Computed values

r2SCAN predicts that the (021) surface of GdCoAl4 (Cmcm) has a γ_surf of 1.59 J/m².

r2SCAN predicts that a SrAg9Al2(110) slab (I41/amd) has a γ_surf of 0.90 J/m².

r2SCAN gives a LaNi4Si(131) slab (Cmmm) (nonmagnetic calculation) a γ_surf of 1.63 J/m².

r2SCAN predicts that a MgWRu2(221) slab (Fm-3m) has a γ_surf of 2.86 J/m².

r2SCAN+rVV10 gives a BaHgS2(010) slab (Pmc21) a γ_surf of 0.62 J/m².

r2SCAN predicts that the (110) surface of Ca2Si5N8 (Cc) has a γ_surf of 1.86 J/m².

r2SCAN predicts that a gamma-CuTi-type TiAg(001) slab has a γ_surf of 0.96 J/m².

r2SCAN gives the (21-30) face of RbLiMoO4 (lithium rubidium molybdate) (P63) a γ_surf of 0.37 J/m².

PBEsol gives a Heusler Co2MnSn(110) slab a γ_surf of 2.02 J/m².

r2SCAN predicts that the (211) surface of ZnGa2SiAs4 (I-42m) has a γ_surf of 0.82 J/m².

r2SCAN+rVV10 gives an As2TeS2(401) slab (C2/m) a γ_surf of 0.21 J/m².

r2SCAN gives the (10-17) face of CoTiO3 (cobalt titanium trioxide) (R-3) a γ_surf of 0.98 J/m².

r2SCAN gives the (110) surface of MgIn2SnN4 (I-42m) a γ_surf of 1.67 J/m².

r2SCAN predicts that a CsCl-type ScIr(110) slab has a γ_surf of 2.09 J/m².

r2SCAN gives a NbPtGe(012) slab (Pnma) a γ_surf of 1.66 J/m².

r2SCAN gives a SrMg2Ga2N4(001) slab (C2/m) (remark: may be polar) a γ_surf of 2.12 J/m².